Task: estimate the DFT (r2SCAN) result for a magnesium substitutional on aluminum (Mg_{Al}) in D0c Pt3Al (substitution level 1/8).
Answer: substitution energy E_sub 0.62 eV

Q: What does SevenNet-0 (machine-learned potential) give for a zirconium substitutional on iridium (Zr_{Ir}) in IrGe4 (space group P3121) (substitution level 1/6)?
A: The substitution energy E_sub is 0.42 eV.

Task: estimate the DFT-PBEsol result for Lu substituting for Y (site 1 of 3) in Y7Rh3 (space group P63mc) (1 in 28).
Answer: substitution energy E_sub -0.08 eV

Q: What does PET-OMat-S (machine-learned potential) give for Y substituting for K in K2HfTaO6 (space group Fm-3m) (1 in 8)?
A: The substitution energy E_sub is -7.10 eV.

Task: estimate the DFT (r2SCAN) result for a tantalum substitutional on scandium (Ta_{Sc}) (14-fold site) in Sc3VRu4 (space group P4/mmm) (substitution level 1/12) (remark: doubtful).
Answer: substitution energy E_sub -0.47 eV

Q: What does MACE-MPA-0 (machine-learned potential) give for a manganese substitutional on iridium (Mn_{Ir}) in Cu3Au-type TiIr3 (substitution level 1/24)?
A: The substitution energy E_sub is 0.69 eV.

Task: estimate the DFT-PBEsol result for a sodium substitutional on lithium (Na_{Li}) (site 1 of 2) in wurtz-kesterite Li2ZnGeSe4 (substitution level 1/8).
Answer: substitution energy E_sub 0.35 eV

Q: What does DFT (r2SCAN) give for a titanium substitutional on calcium (Ti_{Ca}) in CaNiAsN (space group P4/nmm) (substitution level 1/8)?
A: The substitution energy E_sub is 0.68 eV.

Q: What does hybrid DFT (HSE06) give for a phosphorus substitutional on silicon (P_{Si}) (site 5 of 5) in Sn5Ge2Si5 (space group P3m1) (substitution level 1/15)?
A: The substitution energy E_sub is 0.55 eV.

Task: estimate the hybrid DFT (HSE06) result for a gallium substitutional on silicon (Ga_{Si}) in Cu5Si2S7 (space group P1) (substitution level 1/4).
Answer: substitution energy E_sub 0.59 eV

Task: estimate the SCAN+rVV10 result for a magnesium substitutional on aluminum (Mg_{Al}) (site 9 of 9) in InAl9Sb10 (space group P1) (substitution level 1/18).
Answer: substitution energy E_sub 0.41 eV

Q: What does hybrid DFT (HSE06) give for a titanium substitutional on zirconium (Ti_{Zr}) in Hf3Zr2Ge3 (space group P63/mcm) (substitution level 1/8)?
A: The substitution energy E_sub is 0.00 eV.

Task: estimate the PET-MAD-S 1.6 (machine-learned potential) result for Pb substituting for Ga in LaIr2Ga2 (space group I4/mmm) (1 in 10).
Answer: substitution energy E_sub 1.79 eV

Q: What does hybrid DFT (HSE06) give for a strontium substitutional on barium (Sr_{Ba}) in BaAu2O2 (space group Fddd) (substitution level 1/6)?
A: The substitution energy E_sub is 0.22 eV.

Q: What does optB88-vdW give for a lanthanum substitutional on yttrium (La_{Y}) (next to 2 Ir and 4 Te) in Y4IrTe3 (space group Cmmm) (substitution level 1/16) (remark: doubtful: it includes the strain energy of another functional's geometry)?
A: The substitution energy E_sub is -0.08 eV.

Q: What does SG4 give for a chlorine substitutional on fluorine (Cl_{F}) in Na2SnF6 (space group P-31m) (substitution level 1/36) (remark: doubtful: it includes the strain energy of another functional's geometry)?
A: The substitution energy E_sub is 2.37 eV.

Q: What does hybrid DFT (HSE06) give for a boron substitutional on silicon (B_{Si}) in MgSiO3 post-perovskite (space group Cmcm) (substitution level 1/12) (remark: doubtful: it includes the strain energy of another functional's geometry)?
A: The substitution energy E_sub is 5.40 eV.

Task: estimate the DFT (r2SCAN) result for an oxygen substitutional on nitrogen (O_{N}) (next to 2 Hf and 4 Zr) in Hf2Zr2N3 (space group P-1) (substitution level 1/12).
Answer: substitution energy E_sub -1.34 eV

Q: What does DFT (r2SCAN) give for Si substituting for Ga (site 1 of 2) in Sr2AgGa3 (space group Fmmm) (1 in 18)?
A: The substitution energy E_sub is -0.09 eV.

Q: What does hybrid DFT (HSE06) give for a copper substitutional on zinc (Cu_{Zn}) (5-fold site) in Sr2ScPt4Zn3 (space group C222) (substitution level 1/9) (remark: doubtful: it includes the strain energy of another functional's geometry)?
A: The substitution energy E_sub is 0.73 eV.

Task: estimate the optB88-vdW result for a nitrogen substitutional on oxygen (N_{O}) in YAuOSe (space group Cmme) (substitution level 1/8) (remark: doubtful: it includes the strain energy of another functional's geometry).
Answer: substitution energy E_sub 4.45 eV

Q: What does DFT (LDA) give for a tungsten substitutional on ruthenium (W_{Ru}) in RuN2 (space group Pnnm) (substitution level 1/8) (remark: doubtful: it includes the strain energy of another functional's geometry)?
A: The substitution energy E_sub is -0.66 eV.

Task: estimate the MACE-MPA-0 (machine-learned potential) result for an iron substitutional on palladium (Fe_{Pd}) (13-fold site) in Pd6Sn2Te (space group P-62m) (substitution level 1/18).
Answer: substitution energy E_sub 1.46 eV

Task: estimate the DFT-PBEsol result for Nb substituting for Si in Ni3Si (space group Pm-3m) (1 in 8).
Answer: substitution energy E_sub 1.14 eV